[a learned potential] glassy Si27.6La5.2Mg2.1O65.1: mass density (ρ) = 2.879 g/cm3, number density = 66.80 atoms/nm³, average cation CN = 4.414
[r²SCAN+rVV10] SiAlYBON glass (22.1 at.% Si, 10.6 at.% Al, 5.7 at.% Y, 2.5 at.% B, 32.5 at.% O and 26.6 at.% N) (remark: a learned potential made the glass): mass density (ρ) = 3.232 g/cm3, Young's modulus of elasticity = 145 GPa, mean coordination of the cations = 4.35, average bond length = 1.863 Å, formation energy per atom = -2.21 eV per atom
[r²SCAN+rVV10] SiAlON glass (18.9 at.% Si, 18.1 at.% Al, 59.2 at.% O and 3.8 at.% N) (remark: a learned potential made the glass): mass density (ρ) = 2.648 g/cm3, Young's modulus of elasticity = 104 GPa, mean coordination of the cations = 4.14, average bond length = 1.718 Å, formation energy per atom = -2.90 eV per atom
[r²SCAN+rVV10] amorphous In31Sn27Ga23Zn19 oxide (remark: a learned potential made the glass): mass density (ρ) = 6.317 g/cm3, Young's modulus of elasticity = 113 GPa, mean coordination of the cations = 5.25, average bond length = 2.051 Å, formation energy per atom = -1.79 eV per atom
[r²SCAN+rVV10] indium gallium tin zinc oxide glass (Ga/(In+Ga+Sn+Zn) = 0.25, Sn/(In+Ga+Sn+Zn) = 0.21, Zn/(In+Ga+Sn+Zn) = 0.12) (remark: a learned potential made the glass): mass density (ρ) = 6.239 g/cm3, Young's modulus of elasticity = 107 GPa, mean coordination of the cations = 5.22, average bond length = 2.059 Å, formation energy per atom = -1.80 eV per atom
[r²SCAN+rVV10] silicon aluminum strontium oxide glass (Al/(Si+Al+Sr) = 0.34, Sr/(Si+Al+Sr) = 0.24) (remark: a learned potential made the glass): mass density (ρ) = 3.081 g/cm3, Young's modulus of elasticity = 73.6 GPa, mean coordination of the cations = 4.72, average bond length = 2.008 Å, formation energy per atom = -3.17 eV per atom
[r²SCAN+rVV10] amorphous Hf71Al22Mg7 oxide (remark: a learned potential made the glass): mass density (ρ) = 8.064 g/cm3, Young's modulus of elasticity = 153 GPa, mean coordination of the cations = 5.98, average bond length = 2.054 Å, formation energy per atom = -3.59 eV per atom
[r²SCAN+rVV10] amorphous Sn28Ga27In27Zn18 oxide (remark: a learned potential made the glass): mass density (ρ) = 6.220 g/cm3, Young's modulus of elasticity = 108 GPa, mean coordination of the cations = 5.20, average bond length = 2.044 Å, formation energy per atom = -1.80 eV per atom
[r²SCAN+rVV10] amorphous Ta49Al37Hf14 oxide (remark: a learned potential made the glass): mass density (ρ) = 6.749 g/cm3, Young's modulus of elasticity = 108 GPa, mean coordination of the cations = 5.35, average bond length = 1.938 Å, formation energy per atom = -3.17 eV per atom
[r²SCAN+rVV10] ITO glass (In:Sn = 79:21) (remark: a learned potential made the glass): mass density (ρ) = 6.768 g/cm3, Young's modulus of elasticity = 104 GPa, mean coordination of the cations = 5.67, average bond length = 2.137 Å, formation energy per atom = -1.77 eV per atom
[r²SCAN+rVV10] amorphous Si46Sr27Zr20Al7 oxynitride with 41% N (remark: a learned potential made the glass): mass density (ρ) = 3.934 g/cm3, Young's modulus of elasticity = 103 GPa, mean coordination of the cations = 5.19, average bond length = 2.153 Å, formation energy per atom = -2.44 eV per atom
[r²SCAN+rVV10] amorphous As23Sb19Ge17Te41 (remark: a learned potential made the glass): mass density (ρ) = 5.567 g/cm3, Young's modulus of elasticity = 26.1 GPa, mean number of nearest neighbours = 2.83, average bond length = 2.698 Å, formation energy per atom = 0.0594 eV per atom
[r2SCAN] Ni-N glass (36 at.% N, balance Ni) (remark: a learned potential made the glass): mass density (ρ) = 6.695 g/cm3, mean number of nearest neighbours = 8.34, average bond length = 2.294 Å, formation energy per atom = 0.213 eV per atom
[r2SCAN] amorphous Mo77Cu23 (remark: a learned potential made the glass): mass density (ρ) = 9.730 g/cm3, mean number of nearest neighbours = 12.7, average bond length = 2.812 Å, formation energy per atom = 0.348 eV per atom
[r²SCAN+rVV10] (In0.59Ga0.41)2O3 glass (remark: a learned potential made the glass): mass density (ρ) = 6.307 g/cm3, Young's modulus of elasticity = 115 GPa, mean coordination of the cations = 5.28, average bond length = 2.065 Å, formation energy per atom = -1.88 eV per atom
[r²SCAN+rVV10] aluminum boron calcium silicon oxide glass (B/(Al+B+Ca+Si) = 0.31, Ca/(Al+B+Ca+Si) = 0.17, Si/(Al+B+Ca+Si) = 0.08) (remark: a learned potential made the glass): mass density (ρ) = 2.621 g/cm3, Young's modulus of elasticity = 77.7 GPa, mean coordination of the cations = 4.31, average bond length = 1.845 Å, formation energy per atom = -3.03 eV per atom